First-principles data

| Crystal | Case | Theory | Remark | log10 of the surface reaction rate constant in s⁻¹ at 25 °C, from the adsorbed state | log10 of the surface reaction rate constant in s⁻¹ at 250 °C, from the adsorbed state | log10 of the surface reaction rate constant in s⁻¹ at 600 °C, from the adsorbed state |
|---|---|---|---|---|---|---|
| α-cristobalite SiO₂(101) with a single-silanol density of 4.9 × 10^14 cm⁻² | etch step (*O)SiF3 + HF(g) + NH3(g) → *OH + NH3(g) + SiF4(g) (HF breaking the last Si-O back bond, with NH3 as the proton's relay; once the site has reacted with 2 HF), 1.63 nm² cell | transition-state theory on RPBE//r²SCAN+rVV10 | r2SCAN+rVV10 missed its lab check on barriers; a higher saddle may lie on the way; a lower path may exist; this method's largest rise lies between other states | -0.7 | 5.2 | 8.5 |